Relaxed structures from a DFT study of interstitial Fe at the Frank partial of vacancy type in Si (Fd-3m)

They can include metastable forms and reference structures, such as a clean host or a free molecule. Learned potentials proposed many of the starting structures, and made any amorphous part.

The defect in the dipole's cell (FeSi616, net moment 2 μB), relaxed in r2SCAN:
617
Lattice="21.269 -20.057 -2.2998 19.0102 20.057 1.6686 0 0 15.3992" pbc="T T T"
Si 31.839 -7.028 -0.555
Si 34.023 -6.033 -0.587
Si 34.048 -3.635 -0.607
Si 29.478 -3.162 -0.637
Si 36.286 -2.783 -0.616
Si 22.994 -13.395 -0.36
Si 23.016 -11.047 -0.364
Si 29.711 -10.596 -0.445
Si 25.241 -10.187 -0.393
Si 25.258 -7.838 -0.393
Si 20.732 -7.299 -0.357
Si 27.435 -6.857 -0.428
Si 20.723 -4.992 -0.353
Si 27.472 -4.508 -0.414
Si 22.925 -4.224 -0.362
Si 18.6 -1.137 -0.374
Si 18.444 -17.276 -0.332
Si 20.716 -16.527 -0.343
Si 20.74 -14.178 -0.338
Si 16.194 -13.313 -0.298
Si 16.201 -10.953 -0.292
Si 18.482 -10.338 -0.328
Si 18.494 -8.02 -0.336
Si 14.016 -6.88 -0.294
Si 14.034 -4.546 -0.331
Si 16.339 -4.168 -0.346
Si 22.791 -1.94 -0.313
Si 24.918 -1.141 -0.256
Si 11.759 -9.715 -0.194
Si 11.727 -7.327 -0.164
Si 24.907 1.124 -0.168
Si 7.358 -6.055 -0.085
Si 7.393 -3.637 -0.043
Si 9.662 -2.887 -0.049
Si 2.826 -0.383 0.045
Si 27.211 1.306 -0.047
Si 7.316 0.438 0.13
Si 9.55 -0.348 0.24
Si 33.018 -0.41 1.221
Si 30.819 0.452 1.233
Si 30.694 -3.837 1.291
Si 32.896 -2.845 1.305
Si 13.181 -1.367 1.273
Si 39.715 -0.38 1.311
Si 37.471 0.397 1.293
Si 30.694 -6.286 1.364
Si 15.459 -1.135 1.428
Si 30.643 2.965 1.408
Si 32.913 3.68 1.38
Si 32.932 6.092 1.413
Si 26.371 -13.26 1.539
Si 26.394 -10.885 1.526
Si 28.575 -9.884 1.488
Si 28.605 -7.497 1.48
Si 24.113 -7.149 1.541
Si 26.302 -3.89 1.529
Si 15.43 1.13 1.526
Si 28.555 7.354 1.49
Si 28.521 9.741 1.519
Si 21.867 -17.289 1.58
Si 24.125 -16.492 1.571
Si 17.323 -14.121 1.619
Si 24.143 -14.129 1.563
Si 19.599 -13.423 1.592
Si 19.621 -11.085 1.593
Si 21.873 -10.32 1.566
Si 15.109 -10.092 1.641
Si 21.888 -7.988 1.565
Si 15.105 -7.748 1.626
Si 17.394 -7.24 1.591
Si 17.415 -4.942 1.58
Si 24.111 -4.822 1.557
Si 19.633 -4.227 1.574
Si 12.964 -3.654 1.592
Si 19.625 -1.921 1.554
Si 21.774 -1.156 1.608
Si 17.538 1.95 1.597
Si 23.957 4.168 1.643
Si 26.262 4.541 1.621
Si 26.272 6.883 1.598
Si 21.787 8.035 1.648
Si 21.8 10.355 1.646
Si 24.081 10.977 1.612
Si 24.094 13.339 1.623
Si 12.836 -10.642 1.714
Si 26.084 -1.597 1.699
Si 21.73 1.144 1.656
Si 23.886 1.893 1.737
Si 17.359 4.229 1.674
Si 12.774 4.428 1.736
Si 19.56 5.004 1.661
Si 19.548 7.311 1.671
Si 14.989 7.813 1.712
Si 15.018 10.173 1.715
Si 17.248 11.045 1.684
Si 17.276 13.397 1.683
Si 19.534 14.186 1.662
Si 19.565 16.536 1.67
Si 21.839 17.29 1.661
Si 8.412 -6.999 1.824
Si 10.656 -6.37 1.786
Si 10.661 -3.951 1.834
Si 12.799 6.807 1.753
Si 10.554 10.616 1.768
Si 3.978 -3.554 1.911
Si 6.248 -2.804 1.899
Si 3.999 2.798 1.946
Si 10.695 3.148 1.931
Si 6.234 3.659 1.936
Si 6.242 6.053 1.911
Si 8.419 7.056 1.878
Si 6.201 -0.39 2.03
Si 27.705 0.105 1.994
Si 3.964 0.405 1.982
Si 10.569 0.681 2.221
Si 29.716 -0.669 2.994
Si 12.608 -0.118 3.14
Si 34.031 -3.641 3.237
Si 36.274 -2.787 3.23
Si 36.337 -0.393 3.209
Si 34.109 0.415 3.176
Si 31.842 -7.029 3.289
Si 34.025 -6.037 3.262
Si 29.588 -3.138 3.252
Si 34.043 2.829 3.288
Si 36.311 3.573 3.27
Si 29.713 -10.596 3.405
Si 27.476 -6.799 3.418
Si 27.505 -4.42 3.434
Si 16.462 -1.898 3.371
Si 14.221 1.588 3.445
Si 29.624 3.994 3.363
Si 29.625 6.407 3.396
Si 31.871 7.028 3.355
Si 18.447 -17.276 3.519
Si 20.719 -16.524 3.508
Si 20.745 -14.174 3.512
Si 23 -13.385 3.491
Si 23.027 -11.034 3.486
Si 18.478 -10.342 3.522
Si 25.255 -10.163 3.457
Si 18.491 -8.023 3.514
Si 25.285 -7.804 3.457
Si 20.73 -7.3 3.493
Si 20.721 -4.994 3.497
Si 14.033 -4.545 3.519
Si 16.338 -4.167 3.503
Si 22.922 -4.222 3.489
Si 22.76 -1.941 3.548
Si 18.607 -1.137 3.47
Si 18.555 1.163 3.517
Si 25.18 7.762 3.528
Si 25.173 10.109 3.524
Si 27.445 10.669 3.461
Si 16.187 -13.321 3.552
Si 16.197 -10.959 3.558
Si 14.016 -6.879 3.556
Si 24.871 -1.126 3.615
Si 20.701 1.93 3.569
Si 27.322 3.668 3.559
Si 13.973 3.874 3.636
Si 20.656 4.236 3.579
Si 16.163 4.824 3.609
Si 22.876 4.95 3.568
Si 16.157 7.151 3.628
Si 22.891 7.25 3.565
Si 18.384 7.996 3.601
Si 18.4 10.329 3.604
Si 13.875 10.895 3.645
Si 20.655 11.096 3.576
Si 13.897 13.273 3.634
Si 20.68 13.436 3.582
Si 16.129 14.139 3.611
Si 22.958 14.14 3.556
Si 16.157 16.503 3.608
Si 18.416 17.299 3.6
Si 11.758 -9.714 3.656
Si 11.727 -7.326 3.686
Si 24.845 1.141 3.705
Si 11.663 7.504 3.69
Si 11.694 9.897 3.686
Si 7.357 -6.055 3.764
Si 7.393 -3.637 3.806
Si 9.662 -2.886 3.8
Si 9.561 6.325 3.801
Si 2.827 -0.384 3.896
Si 0.582 0.391 3.875
Si 27.124 1.375 3.856
Si 7.37 2.874 3.864
Si 9.551 3.894 3.85
Si 7.317 0.438 3.98
Si 9.552 -0.348 4.09
Si 30.729 0.371 4.971
Si 13.186 -1.366 5.122
Si 32.966 -0.42 5.06
Si 37.47 0.396 5.144
Si 30.712 -6.309 5.228
Si 30.728 -3.879 5.19
Si 32.908 -2.858 5.168
Si 39.714 -0.381 5.161
Si 30.622 2.912 5.238
Si 32.892 3.66 5.226
Si 28.576 -9.879 5.336
Si 28.61 -7.489 5.331
Si 15.465 -1.135 5.276
Si 32.923 6.078 5.263
Si 28.552 7.356 5.343
Si 21.87 -17.288 5.429
Si 24.126 -16.49 5.42
Si 24.145 -14.127 5.412
Si 19.598 -13.422 5.441
Si 26.373 -13.257 5.388
Si 19.622 -11.084 5.441
Si 26.397 -10.881 5.376
Si 21.876 -10.317 5.415
Si 21.893 -7.984 5.412
Si 17.391 -7.242 5.441
Si 24.12 -7.14 5.388
Si 17.412 -4.944 5.429
Si 24.119 -4.813 5.403
Si 19.629 -4.228 5.424
Si 26.309 -3.862 5.382
Si 12.965 -3.653 5.442
Si 19.61 -1.922 5.41
Si 15.435 1.131 5.37
Si 17.544 1.949 5.439
Si 28.521 9.743 5.37
Si 17.321 -14.123 5.467
Si 15.106 -10.095 5.49
Si 15.102 -7.75 5.475
Si 21.753 -1.153 5.469
Si 21.693 1.147 5.512
Si 17.36 4.228 5.521
Si 23.945 4.181 5.498
Si 26.248 4.569 5.477
Si 19.56 5.003 5.508
Si 26.264 6.903 5.451
Si 19.548 7.31 5.518
Si 21.788 8.033 5.494
Si 21.8 10.353 5.493
Si 17.247 11.044 5.535
Si 24.081 10.975 5.457
Si 24.094 13.338 5.47
Si 17.274 13.397 5.533
Si 19.532 14.185 5.512
Si 19.564 16.535 5.521
Si 21.838 17.289 5.512
Si 12.834 -10.646 5.563
Si 10.656 -6.369 5.636
Si 26.075 -1.573 5.551
Si 23.834 1.91 5.603
Si 12.774 4.43 5.587
Si 12.798 6.81 5.604
Si 14.989 7.814 5.562
Si 15.017 10.174 5.565
Si 10.555 10.617 5.616
Si 8.412 -6.997 5.673
Si 10.661 -3.95 5.684
Si 6.25 -2.805 5.748
Si 8.421 7.056 5.729
Si 3.98 -3.556 5.759
Si 3.967 0.405 5.831
Si 4 2.798 5.795
Si 10.696 3.147 5.781
Si 6.235 3.659 5.785
Si 6.243 6.053 5.761
Si 6.202 -0.391 5.879
Si 27.688 0.137 5.855
Si 10.572 0.68 6.071
Si 29.704 -0.662 6.839
Si 12.613 -0.116 6.989
Si 34.084 0.409 7.009
Si 34.026 -6.037 7.12
Si 34.033 -3.642 7.102
Si 29.579 -3.126 7.11
Si 36.274 -2.786 7.087
Si 36.321 -0.392 7.052
Si 34.035 2.823 7.132
Si 36.306 3.57 7.117
Si 31.842 -7.026 7.163
Si 16.457 -1.899 7.225
Si 29.621 3.973 7.2
Si 29.624 6.393 7.241
Si 31.867 7.023 7.202
Si 23 -13.385 7.339
Si 23.027 -11.033 7.334
Si 29.714 -10.597 7.253
Si 25.255 -10.162 7.305
Si 25.284 -7.803 7.305
Si 20.729 -7.3 7.34
Si 27.474 -6.797 7.268
Si 20.721 -4.994 7.344
Si 27.505 -4.419 7.285
Si 22.922 -4.22 7.335
Si 18.601 -1.136 7.328
Si 14.229 1.588 7.293
Si 27.443 10.673 7.31
Si 18.447 -17.276 7.365
Si 20.719 -16.523 7.355
Si 20.745 -14.173 7.36
Si 16.185 -13.322 7.4
Si 16.196 -10.96 7.406
Si 18.478 -10.342 7.371
Si 18.491 -8.024 7.362
Si 14.015 -6.88 7.405
Si 14.032 -4.546 7.369
Si 16.337 -4.168 7.353
Si 22.757 -1.94 7.4
Si 18.537 1.164 7.372
Si 20.678 1.934 7.427
Si 27.312 3.69 7.406
Si 20.65 4.24 7.431
Si 22.867 4.958 7.423
Si 22.886 7.256 7.418
Si 25.173 7.776 7.38
Si 25.17 10.118 7.375
Si 20.656 11.094 7.425
Si 20.681 13.433 7.43
Si 22.959 14.137 7.405
Si 18.41 17.298 7.448
Si 11.758 -9.714 7.505
Si 11.727 -7.326 7.535
Si 24.866 -1.12 7.471
Si 13.975 3.874 7.485
Si 16.165 4.823 7.459
Si 16.158 7.151 7.477
Si 11.662 7.508 7.542
Si 18.386 7.994 7.45
Si 11.692 9.903 7.54
Si 18.401 10.327 7.453
Si 13.875 10.896 7.496
Si 13.895 13.274 7.487
Si 16.127 14.139 7.462
Si 16.147 16.502 7.458
Si 7.358 -6.055 7.615
Si 24.813 1.147 7.553
Si 7.393 -3.637 7.656
Si 9.662 -2.886 7.651
Si 2.829 -0.384 7.743
Si 0.586 0.392 7.721
Si 27.082 1.407 7.698
Si 7.371 2.874 7.713
Si 9.551 3.893 7.7
Si 9.562 6.324 7.651
Si 7.318 0.438 7.83
Si 9.553 -0.348 7.939
Si 30.74 0.346 8.835
Si 32.983 -0.416 8.918
Si 32.906 -2.846 9.031
Si 13.182 -1.365 8.972
Si 39.715 -0.381 9.003
Si 37.471 0.397 8.982
Si 30.694 -6.281 9.094
Si 30.702 -3.827 9.076
Si 15.461 -1.135 9.129
Si 30.619 2.899 9.084
Si 32.887 3.655 9.072
Si 32.92 6.075 9.11
Si 26.372 -13.26 9.236
Si 26.395 -10.885 9.224
Si 28.577 -9.885 9.182
Si 28.608 -7.498 9.178
Si 24.115 -7.142 9.235
Si 26.307 -3.866 9.233
Si 15.433 1.131 9.226
Si 28.551 7.357 9.185
Si 28.52 9.743 9.217
Si 21.867 -17.289 9.278
Si 24.125 -16.492 9.269
Si 17.323 -14.121 9.315
Si 24.144 -14.129 9.261
Si 19.599 -13.422 9.29
Si 19.621 -11.083 9.29
Si 21.874 -10.318 9.263
Si 15.107 -10.094 9.338
Si 21.89 -7.985 9.26
Si 15.103 -7.75 9.324
Si 17.392 -7.242 9.29
Si 17.412 -4.944 9.278
Si 24.116 -4.812 9.25
Si 19.63 -4.228 9.272
Si 12.965 -3.653 9.292
Si 19.614 -1.922 9.263
Si 21.76 -1.153 9.325
Si 17.542 1.95 9.299
Si 23.94 4.183 9.349
Si 26.24 4.587 9.323
Si 26.26 6.915 9.3
Si 21.787 8.035 9.349
Si 21.799 10.354 9.346
Si 24.081 10.976 9.312
Si 24.094 13.338 9.323
Si 12.834 -10.645 9.412
Si 26.088 -1.569 9.396
Si 21.68 1.147 9.363
Si 17.359 4.229 9.374
Si 12.775 4.428 9.435
Si 19.56 5.004 9.363
Si 19.548 7.311 9.371
Si 14.99 7.813 9.411
Si 15.017 10.174 9.415
Si 17.248 11.043 9.384
Si 17.275 13.396 9.383
Si 19.533 14.184 9.361
Si 19.565 16.534 9.367
Si 21.839 17.288 9.359
Si 8.413 -6.999 9.523
Si 10.656 -6.369 9.486
Si 10.661 -3.95 9.534
Si 23.816 1.912 9.455
Si 12.799 6.809 9.452
Si 10.555 10.619 9.477
Si 3.978 -3.555 9.609
Si 6.249 -2.804 9.598
Si 4 2.798 9.644
Si 10.696 3.147 9.631
Si 6.235 3.659 9.634
Si 6.244 6.053 9.609
Si 8.421 7.055 9.576
Si 6.201 -0.391 9.729
Si 27.662 0.186 9.667
Si 3.965 0.405 9.68
Si 10.569 0.681 9.921
Si 29.655 -0.597 10.71
Si 12.609 -0.117 10.84
Si 34.056 -3.637 10.945
Si 36.291 -2.783 10.928
Si 36.343 -0.391 10.896
Si 34.119 0.417 10.851
Si 31.839 -7.028 11.008
Si 34.025 -6.034 10.97
Si 29.484 -3.18 11.015
Si 34.042 2.827 10.975
Si 36.31 3.573 10.965
Si 29.615 3.988 11.032
Si 31.867 7.024 11.049
Si 29.712 -10.597 11.103
Si 27.441 -6.859 11.109
Si 27.466 -4.508 11.133
Si 16.457 -1.899 11.075
Si 14.223 1.588 11.146
Si 29.621 6.403 11.085
Si 18.445 -17.276 11.216
Si 20.717 -16.526 11.206
Si 20.741 -14.178 11.21
Si 22.995 -13.394 11.189
Si 16.188 -13.319 11.249
Si 23.017 -11.046 11.184
Si 18.479 -10.342 11.22
Si 25.242 -10.185 11.154
Si 18.491 -8.023 11.211
Si 25.259 -7.836 11.153
Si 20.729 -7.301 11.19
Si 20.72 -4.994 11.193
Si 14.033 -4.546 11.218
Si 16.339 -4.168 11.203
Si 22.92 -4.224 11.184
Si 18.601 -1.136 11.178
Si 18.546 1.164 11.23
Si 27.307 3.713 11.246
Si 25.177 7.769 11.24
Si 25.172 10.114 11.23
Si 27.445 10.67 11.161
Si 16.197 -10.958 11.255
Si 14.016 -6.88 11.255
Si 22.773 -1.942 11.254
Si 24.89 -1.129 11.322
Si 20.689 1.933 11.29
Si 13.974 3.874 11.336
Si 20.653 4.239 11.285
Si 16.163 4.824 11.31
Si 22.871 4.956 11.279
Si 16.157 7.151 11.328
Si 22.889 7.255 11.271
Si 18.385 7.995 11.302
Si 18.401 10.328 11.304
Si 13.876 10.895 11.347
Si 20.655 11.096 11.277
Si 13.898 13.273 11.341
Si 20.681 13.435 11.281
Si 16.131 14.139 11.312
Si 22.958 14.138 11.256
Si 16.161 16.502 11.304
Si 18.419 17.299 11.295
Si 11.759 -9.715 11.355
Si 11.727 -7.327 11.385
Si 24.798 1.14 11.397
Si 11.663 7.503 11.392
Si 11.695 9.896 11.392
Si 7.358 -6.055 11.465
Si 7.393 -3.637 11.506
Si 9.662 -2.887 11.501
Si 27.055 1.437 11.516
Si 9.551 3.893 11.549
Si 9.562 6.325 11.5
Si 2.826 -0.384 11.593
Si 0.579 0.391 11.57
Si 7.37 2.874 11.562
Si 7.317 0.438 11.679
Si 9.551 -0.348 11.789
Si 30.816 0.468 12.619
Si 13.181 -1.366 12.823
Si 33.015 -0.396 12.756
Si 37.47 0.398 12.838
Si 30.676 -6.302 12.927
Si 30.752 -3.844 12.903
Si 32.928 -2.836 12.862
Fe 29.328 -1.627 12.887
Si 39.713 -0.38 12.858
Si 30.619 2.952 12.923
Si 32.899 3.663 12.917
Si 28.57 -9.893 13.034
Si 28.588 -7.509 13.031
Si 15.46 -1.135 12.979
Si 32.924 6.081 12.958
Si 28.554 7.353 13.038
Si 21.866 -17.29 13.128
Si 24.124 -16.493 13.12
Si 24.141 -14.132 13.111
Si 19.598 -13.424 13.14
Si 26.369 -13.264 13.087
Si 19.619 -11.086 13.14
Si 26.39 -10.892 13.075
Si 21.87 -10.325 13.114
Si 21.883 -7.993 13.111
Si 17.394 -7.241 13.14
Si 24.107 -7.16 13.087
Si 17.415 -4.943 13.129
Si 24.102 -4.834 13.101
Si 19.633 -4.227 13.123
Si 26.295 -3.921 13.079
Si 12.965 -3.654 13.142
Si 19.616 -1.922 13.111
Si 15.431 1.13 13.076
Si 17.54 1.95 13.15
Si 28.521 9.74 13.068
Si 17.322 -14.12 13.166
Si 15.109 -10.093 13.189
Si 15.105 -7.749 13.175
Si 26.143 -1.62 13.223
Si 21.762 -1.154 13.17
Si 21.705 1.147 13.225
Si 17.359 4.229 13.224
Si 23.953 4.178 13.202
Si 26.258 4.564 13.192
Si 19.56 5.004 13.213
Si 26.267 6.899 13.161
Si 19.548 7.311 13.221
Si 21.787 8.036 13.2
Si 21.8 10.355 13.196
Si 17.248 11.044 13.234
Si 24.081 10.976 13.163
Si 24.094 13.339 13.173
Si 17.277 13.397 13.233
Si 19.534 14.185 13.211
Si 19.566 16.536 13.219
Si 21.839 17.289 13.21
Si 12.836 -10.643 13.262
Si 10.656 -6.37 13.335
Si 23.85 1.906 13.321
Si 12.774 4.428 13.286
Si 12.799 6.807 13.303
Si 14.99 7.813 13.262
Si 15.018 10.173 13.266
Si 10.555 10.616 13.323
Si 8.413 -6.999 13.373
Si 10.661 -3.951 13.384
Si 6.249 -2.804 13.448
Si 27.764 0.126 13.387
Si 8.419 7.055 13.426
Si 3.978 -3.554 13.46
Si 3.963 0.405 13.53
Si 3.999 2.798 13.494
Si 10.695 3.148 13.481
Si 6.234 3.658 13.484
Si 6.242 6.052 13.459
Si 6.2 -0.391 13.579
Si 10.568 0.681 13.771
Si 29.897 -0.424 14.635
Si 12.607 -0.118 14.69
Si 34.113 0.425 14.711
Si 36.338 -0.39 14.756
Si 34.039 2.834 14.832
Si 36.309 3.574 14.816
Si 16.457 -1.899 14.924
Si 29.634 3.988 14.899
Si 29.628 6.403 14.942
Si 31.872 7.026 14.901
Si 14.222 1.587 14.996
Si 27.445 10.67 15.01
Si 18.546 1.163 15.078
Si 20.689 1.932 15.137
Si 27.34 3.629 15.099
Si 20.656 4.238 15.133
Si 22.875 4.954 15.125
Si 22.89 7.254 15.12
Si 25.178 7.768 15.088
Si 25.173 10.114 15.08
Si 20.655 11.097 15.127
Si 20.681 13.436 15.131
Si 22.958 14.139 15.106
Si 18.417 17.3 15.148
Si 13.974 3.873 15.186
Si 16.163 4.824 15.159
Si 16.157 7.151 15.178
Si 11.663 7.503 15.241
Si 18.385 7.996 15.151
Si 11.695 9.896 15.238
Si 18.401 10.329 15.154
Si 13.876 10.895 15.196
Si 13.9 13.273 15.188
Si 16.131 14.14 15.162
Si 16.158 16.504 15.156
Si 0.581 0.391 15.423
Si 7.369 2.875 15.413
Si 9.55 3.894 15.399
Si 9.56 6.326 15.35
